{"compound": "monoclinic ZrO2", "space_group": "P21/c", "system": "Ca on Zr's site next to interstitial H, charge 0, spin 1/2, about C1 symmetry, nucleus: Zr with 7 O at 2.09 to 2.17 Å, 2.09 Å from the atom with the most spin", "method": "HSE06", "remark": "this charge is never the stable one; the isotropic part is numerically unsure by about 3 MHz; the isotropic part lacks core polarization", "principal ⁹¹Zr hyperfine value (smallest in size) [MHz]": 11.5, "principal ⁹¹Zr hyperfine value (middle in size) [MHz]": 13.3, "principal ⁹¹Zr hyperfine value (largest in size) [MHz]": 14.1}